DFT results

We ran DFT (r2SCAN) on AlSrB3O6F2 [P2_1/c] and found that its F 2p orbital occupancy per atom is 5.7 and its occupied F 2p band centre relative to the VBM is -2.33 eV.
We ran DFT (r2SCAN) on the La-Mg-Ga compound LaMg2Ga [Cmcm] and found that its cell volume per atom is 25 Å³/atom.